DFT results

bond scission of adsorbed Ru(OH) that gives RuO* and H* on ruthenium (10-15) by optB88-vdW//rev-vdW-DF2 (remark: the same calculation in rev-vdW-DF2 missed its lab check) → activation barrier relative to the adsorbed reactant 1.04 eV